DFT results

Calculations on B on Si's site next to N on O's site in α-quartz SiO2 (P3221) (charge +1, spin 1/2, about C1 symmetry, nucleus: N with 1 O at 1.33 Å, 1 B at 1.54 Å and 1 Si at 1.89 Å, part of the defect and with the most spin) with HSE06 yield a p-projected spin magnetization within the atom's PAW sphere of 0.460 electrons.

With HSE06, we obtain for a missing O atom ($\mathrm{v_{O}}$) in α-alumina (R-3c, no. 167) (charge -1, spin 1/2, about C1 symmetry, nucleus: O with 4 Al at 1.81 to 2.02 Å, 4.29 Å from the atom with the most spin) (remark: this charge is never the stable one) a p-projected spin magnetization within the atom's PAW sphere of 0.030 electrons.

Calculations on the O self-interstitial paired with the O self-interstitial ($\mathrm{O_{i}}$–$\mathrm{O_{i}}$) in HZO (Pc, no. 7) (polar orthorhombic phase, Hf and Zr in alternate (001) planes, charge -1, spin 1/2, about C1 symmetry, nucleus: O with 1 Zr at 2.06 Å and 2 Hf at 2.07 to 2.18 Å, 2.55 Å from the atom with the most spin) with HSE06 (remark: this charge is never the stable one) yield a p-projected spin magnetization within the atom's PAW sphere of 0.022 electrons.

Calculations on Ni incorporated on the Hf sublattice ($\mathrm{Ni_{Hf}}$) in m-hafnium oxide (charge 0, spin 1, about C1 symmetry, nucleus: O with 3 Hf at 2.03 to 2.16 Å, 4.5 Å from the atom with the most spin) with HSE06 (remark: the ground state is unsure) yield a p-projected spin magnetization within the atom's PAW sphere of 0.028 electrons.

Calculations on a missing O atom ($\mathrm{v_{O}}$) in α-quartz germanium dioxide (P3$_1$21, no. 152) (charge +1, spin 1/2, about C1 symmetry, nucleus: O with 2 Ge at 1.74 to 1.75 Å, 3.33 Å from the atom with the most spin) with HSE06 (remark: this charge is never the stable one) yield a p-projected spin magnetization within the atom's PAW sphere of 0.003 electrons.

Calculations on Al incorporated on the Ti sublattice ($\mathrm{Al_{Ti}}$) in tetragonal strontium titanate (charge 0, spin 1/2, about C1 symmetry, nucleus: O with 2 Ti at 1.95 to 2.01 Å and 2 Sr at 2.64 to 2.65 Å, 2.72 Å from the atom with the most spin) with HSE06 (remark: this charge is never the stable one; some of the distortion may be the host's own) yield a p-projected spin magnetization within the atom's PAW sphere of 0.061 electrons.

Calculations on F incorporated on the O sublattice ($\mathrm{F_{O}}$) in cubic yttrium oxide (charge 0, spin 1/2, about C1 symmetry, nucleus: O with 4 Y at 2.21 to 2.29 Å, 4.32 Å from the atom with the most spin) with HSE06 (remark: this charge is never the stable one) yield a p-projected spin magnetization within the atom's PAW sphere of 0.014 electrons.

Calculations on Cr incorporated on the Si sublattice ($\mathrm{Cr_{Si}}$) in β-silicon nitride (charge 0, spin 1, about Cs symmetry, nucleus: N with 2 Si at 1.71 to 1.72 Å and 1 Cr at 1.84 Å, 1.84 Å from the atom with the most spin, mean of 2 alike) with HSE06 yield a p-projected spin magnetization within the atom's PAW sphere of -0.002 electrons.

With HSE06, we obtain for an O interstitial defect paired with P incorporated on the Si sublattice ($\mathrm{O_{i}}$–$\mathrm{P_{Si}}$) in 4H-silicon carbide (4H polytype, charge 0, spin 1/2, on the hexagonal site of Si, about Cs symmetry, nucleus: O with 1 C at 1.41 Å and 1 P at 1.59 Å, part of the defect, 1.59 Å from the atom with the most spin) (remark: this charge is never the stable one) a p-projected spin magnetization within the atom's PAW sphere of 0.005 electrons.

With HSE06, we obtain for Cu incorporated on the Ti sublattice ($\mathrm{Cu_{Ti}}$) in anatase titanium dioxide (I4$_1$/amd, no. 141) (charge +2, spin 5/2, about Cs symmetry, nucleus: O with 1 Cu at 2.01 Å and 2 Ti at 2.08 to 2.16 Å, 2.01 Å from the atom with the most spin, mean of 2 alike) (remark: a lower, rearranged state exists) a p-projected spin magnetization within the atom's PAW sphere of 0.839 electrons.

With HSE06, we obtain for P on Si's site in HfSiO4 (I41/amd) (charge -2, spin 1/2, about C1 symmetry, nucleus: O with 1 Si at 1.67 Å and 2 Hf at 2.10 to 2.12 Å, 2.72 Å from the atom with the most spin) (remark: this charge is never the stable one) a p-projected spin magnetization within the atom's PAW sphere of 0.008 electrons.

With HSE06, we obtain for a missing Zn atom paired with Al incorporated on the Zn sublattice ($\mathrm{v_{Zn}}$–$\mathrm{Al_{Zn}}$) in wurtzite zinc oxide (charge +1, spin 1, about Cs symmetry, nucleus: O with 4 Zn at 1.95 to 1.99 Å, 3.02 Å from the atom with the most spin, mean of 2 alike) a p-projected spin magnetization within the atom's PAW sphere of 0.032 electrons.

With HSE06, we obtain for Ca incorporated on the In sublattice ($\mathrm{Ca_{In}}$) in cubic indium oxide (charge +1, spin 1, on the In site with 6 O at a mean 2.18 Å, about Ci symmetry, nucleus: O with 4 In at 2.14 to 2.32 Å, 2.68 Å from the atom with the most spin, mean of 2 alike) (remark: a lower, rearranged state exists) a p-projected spin magnetization within the atom's PAW sphere of 0.111 electrons.

With HSE06, we obtain for the N self-interstitial ($\mathrm{N_{i}}$) in wurtzite aluminum nitride (P6$_3$mc, no. 186) (charge -2, spin 1/2, about Cs symmetry, nucleus: N with 4 Al at 1.88 to 1.91 Å, 5.12 Å from the atom with the most spin) (remark: this charge is never the stable one) a p-projected spin magnetization within the atom's PAW sphere of 0.010 electrons.

Calculations on Sb incorporated on the Si sublattice ($\mathrm{Sb_{Si}}$) in disilicon dinitride oxide (Cmc2$_1$, no. 36) (charge 0, spin 1/2, about C1 symmetry, nucleus: O with 1 Si at 1.64 Å and 1 Sb at 1.98 Å, 1.98 Å from the atom with the most spin) with HSE06 yield a p-projected spin magnetization within the atom's PAW sphere of 0.183 electrons.

With HSE06, we obtain for a missing Ga atom paired with Si incorporated on the Ga sublattice ($\mathrm{v_{Ga}}$–$\mathrm{Si_{Ga}}$) in IGZO (P2/m, no. 10) (Ga and Zn ordered in rows, charge -1, spin 1/2, about C1 symmetry, nucleus: O with 3 In at 2.09 to 2.11 Å, 3.17 Å from the atom with the most spin) (remark: this charge is never the stable one) a p-projected spin magnetization within the atom's PAW sphere of 0.021 electrons.

Calculations on As on O's site in monoclinic ZrO2 (P21/c) (charge 0, spin 1/2, on the O site with 3 Zr at a mean 2.09 Å, about C1 symmetry, nucleus: O with 4 Zr at 2.14 to 2.36 Å, 3.02 Å from the atom with the most spin) with HSE06 (remark: this charge is never the stable one) yield a p-projected spin magnetization within the atom's PAW sphere of 0.015 electrons.

With HSE06, we obtain for the N self-interstitial paired with a H interstitial defect ($\mathrm{N_{i}}$–$\mathrm{H_{i}}$) in wurtzite gallium nitride (P6$_3$mc, no. 186) (charge +1, spin 1/2, about C1 symmetry, nucleus: N with 1 N at 1.34 Å and 2 Ga at 1.91 to 1.92 Å, part of the defect and with the most spin) a p-projected spin magnetization within the atom's PAW sphere of 0.442 electrons.

With HSE06, we obtain for the Ga self-interstitial ($\mathrm{Ga_{i}}$) in monoclinic gallium oxide (charge +2, spin 1/2, about Cs symmetry, nucleus: O with 3 Ga at 1.82 to 1.84 Å, 1.82 Å from the atom with the most spin) (remark: this charge is never the stable one) a p-projected spin magnetization within the atom's PAW sphere of 0.037 electrons.

With HSE06, we obtain for Fe incorporated on the Sn sublattice ($\mathrm{Fe_{Sn}}$) in rutile tin dioxide (P4$_2$/mnm, no. 136) (charge -1, spin 5/2, about D2h symmetry, nucleus: O with 2 Sn at 2.03 to 2.04 Å and 1 Fe at 2.04 Å, 2.04 Å from the atom with the most spin, mean of 4 alike) a p-projected spin magnetization within the atom's PAW sphere of 0.076 electrons.

Calculations on a H interstitial defect paired with a missing Mg atom ($\mathrm{H_{i}}$–$\mathrm{v_{Mg}}$) in periclase (magnesium oxide) (charge 0, spin 1/2, about C4v symmetry, nucleus: O with 6 Mg at 2.08 to 2.15 Å, 2.94 Å from the atom with the most spin, mean of 4 alike) with HSE06 (remark: HSE06, which gave the structure, may spread the hole too far) yield a p-projected spin magnetization within the atom's PAW sphere of 0.025 electrons.